| Formula | Space group | Functional | Result |
|---|---|---|---|
| orthorhombic MoTe₂ | - | r2SCAN+rVV10 | real part of the dielectric constant at a wavelength of 633 nm 15; imaginary permittivity ε″ at 633 nm 10 |
| ScAu₅Zn₄ | P4/mmm | r²SCAN | density of states at the Fermi level with spin-orbit coupling 0.30 per eV per atom |
| C₁₀H₁₈Al₂N₂O₁₂ | C2 | HSE06 | theoretical band gap 6.6 eV |
| Zr₈C₃N₄ | C2/m | r²SCAN | imaginary part of the interband dielectric function at 0.5 eV 52; imaginary part of the interband dielectric function at 0.75 eV 44; imaginary part of the interband dielectric function at 1 eV 36; imaginary part of the interband dielectric function at 1.25 eV 26; imaginary part of the interband dielectric function at 1.5 eV 17; imaginary part of the interband dielectric function at 2 eV 15 |